DFT results

| crystal | space group | case | functional | remark | result |
|---|---|---|---|---|---|
| NiSnO₂Cl₂ | Pmm2 | - | rev-vdW-DF2 | - | computed energy of the lowest unoccupied state relative to the highest occupied state 0.034 eV |
| corundum-type Ga₂O₃ | - | substitutional N on the O site, 4.17% N | HSE06@PBE | - | computed energy of the lowest unoccupied state relative to the highest occupied state 2.357 eV; total spin moment per cell 1 μB; maximum site-projected spin moment 0.269 μB |
| ordered Ta₀.₅Nb₀.₅P | Imm2 | substitutional Hf on the Ta site, 20% Hf | SCAN | - | computed energy of the lowest unoccupied state relative to the highest occupied state 0.000 eV |
| hexagonal InN | - | neutral In vacancy, 36-atom cell | r2SCAN | - | computed energy of the lowest unoccupied state relative to the highest occupied state 0.000 eV |
| In₄Ga₂P₃As₃ | P3m1 | substitutional Se on the P site (site 1 of 3), 16.7% Se | SCAN | - | computed energy of the lowest unoccupied state relative to the highest occupied state 0.000 eV |
| B₂NAs | P-4m2 | substitutional S on the As site, 25% S | PBE | - | computed energy of the lowest unoccupied state relative to the highest occupied state 0.000 eV |
| ordered GaTe₀.₂₅Se₀.₅S₀.₂₅ | P3m1 | substitutional Sb on the Se site (site 1 of 2), 1 in 8 | r²SCAN+D3(BJ) | - | computed energy of the lowest unoccupied state relative to the highest occupied state 0.000 eV |
| ordered Hf₀.₅Ti₀.₅SnS₄ | C2/m | substitutional Br on the S site (next to 1 Hf and 2 Sn), 1 in 16 | PBE | - | computed energy of the lowest unoccupied state relative to the highest occupied state 0.000 eV |
| Bi₂InSbTe₆ | - | neutral Te vacancy (site 5 of 6) in a sheet, 20-atom cell | PBEsol | - | computed energy of the lowest unoccupied state relative to the highest occupied state 0.043 eV |
| 2-MnP₄ | - | substitutional Fe on the Mn site, 25% Fe | revPBE | - | computed energy of the lowest unoccupied state relative to the highest occupied state 0.000 eV |
| Sn2S3Te | Ima2 | Ti substituting for Sn (next to 4 S and 2 Te), 1 in 8 | optB88-vdW | - | computed energy of the lowest unoccupied state relative to the highest occupied state 0.000 eV |
| CdO | F-43m | neutral Cd vacancy, 32-atom cell | LDA | - | computed energy of the lowest unoccupied state relative to the highest occupied state 0.000 eV |
| Ga₅AlSb₆ | P1 | substitutional Mg on the Ga site (site 5 of 5), 1 in 10 | PBE | - | computed energy of the lowest unoccupied state relative to the highest occupied state 0.000 eV |
| InF3 | R-3c | Pb substituting for In, 1 in 8 | optB88-vdW | - | computed energy of the lowest unoccupied state relative to the highest occupied state 0.139 eV |
| Ca₂AsCl | P3m1 | neutral Ca vacancy (4-fold site), under +1.5% of biaxial strain in the (0001) plane (on the ordered crystal's own axes), 36-atom cell | PBE+D4 | - | computed energy of the lowest unoccupied state relative to the highest occupied state 0.176 eV |
| Na₆PBi | P-6m2 | - | PBE+D3(BJ) | - | computed energy of the lowest unoccupied state relative to the highest occupied state 0.000 eV |
| ordered Sr₂Hg₀.₅Cd₀.₅Ge | R-3m | - | WC | - | computed energy of the lowest unoccupied state relative to the highest occupied state 0.000 eV |
| ordered Ga₀.₇₅Al₀.₂₅P₀.₈₇₅As₀.₁₂₅ | P3m1 | neutral Al vacancy (next to 4 P), 48-atom cell | PBEsol | - | computed energy of the lowest unoccupied state relative to the highest occupied state 0.000 eV |
| inverse spinel Cd₂SnO₄ | Imma | substitutional N on the O site (next to 3 Cd and 1 Sn), 1 in 16 | PBEsol | doubtful: the moment doesn't fit the electron count, so bands are partly filled on this k-mesh | computed energy of the lowest unoccupied state relative to the highest occupied state 0.000 eV |
| TiSnS₃Se | P3m1 | substitutional As on the S site (site 1 of 3), 16.7% As | r2SCAN | - | computed energy of the lowest unoccupied state relative to the highest occupied state 0.000 eV |
| ordered Ge₀.₂Si₀.₈ | Cm | neutral Si vacancy (site 7 of 8), 30-atom cell | r²SCANh | - | computed energy of the lowest unoccupied state relative to the highest occupied state 0.000 eV |
| Ge3Si5 | R3m | neutral Si vacancy (site 5 of 5), 32-atom cell | PBE | - | computed energy of the lowest unoccupied state relative to the highest occupied state 0.000 eV |
| ordered Sn₀.₄Si₀.₆ | C2/m | substitutional In on the Sn site (next to 3 Si and 1 Sn), 25% In | LDA | - | computed energy of the lowest unoccupied state relative to the highest occupied state 0.000 eV |
| C | - | P substituting for C in a sheet, 1 in 32 | HSE06 | - | computed energy of the lowest unoccupied state relative to the highest occupied state 1.079 eV; total spin moment per cell 1 μB |